DFT results

crystal  space group  system  method  remark  result
Y3ScAg2  #123  -  r²SCAN+D3(BJ)-ATM  -  mean density of states in a window of roughly ±0.2 eV centred on EF 0.952 states/eV per atom
NbTi2SiC4(11-20)  #156  thickness t = 4.9 Å  r2SCAN meta-GGA  -  mean density of states in a window of roughly ±0.2 eV centred on EF 0.214 states/eV per atom
Ta3Ru4Al  P4/mmm  (110) surface, 8.6 Å film  r2SCAN meta-GGA  -  mean density of states in a window of roughly ±0.2 eV centred on EF 0.545 states/eV per atom
SrCaInN  #63  -  r²SCAN+SOC  -  mean density of states in a window of roughly ±0.2 eV centred on EF 0.300 states/eV per atom
Hf2IrPd  C2/m  (001) surface, 6.6 Å film  GGA-PBEsol  -  mean density of states in a window of roughly ±0.2 eV centred on EF 1.011 states/eV per atom
SrGa5  P6/mmm  -  GGA-PBEsol  -  mean density of states in a window of roughly ±0.2 eV centred on EF 0.425 states/eV per atom; arithmetic mean of the Voigt and Reuss shear moduli 15.82 GPa; Young's modulus (Voigt–Reuss–Hill average) 42.73 GPa; stiffness matrix element C11 73.60 GPa; stiffness matrix element C12 59.85 GPa; stiffness matrix element C13 22.83 GPa
Nb3W4(10-11)  #166  thickness t = 7.7 Å  r2SCAN meta-GGA  -  mean density of states in a window of roughly ±0.2 eV centred on EF 0.834 states/eV per atom
Cr2B  I4/mcm  (101) surface, 9.8 Å film  GGA-PBEsol  -  mean density of states in a window of roughly ±0.2 eV centred on EF 1.006 states/eV per atom
FeSb2(010)  #58  thickness t = 12.9 Å  GGA-PBEsol  doubtful  mean density of states in a window of roughly ±0.2 eV centred on EF 0.742 states/eV per atom; spin polarisation near the Fermi level -16.38 %; largest single-site spin moment (m_max) 1.702 μB
MgRuRhSi(110)  #216  thickness t = 10.5 Å  GGA-PBEsol  -  mean density of states in a window of roughly ±0.2 eV centred on EF 0.534 states/eV per atom
CaGa4(010)  #12  thickness t = 9.1 Å  GGA-PBEsol  -  mean density of states in a window of roughly ±0.2 eV centred on EF 0.397 states/eV per atom
Zr8NO2(10-10)  #164  thickness t = 17.5 Å  HSE03  -  mean density of states in a window of roughly ±0.2 eV centred on EF 0.629 states/eV per atom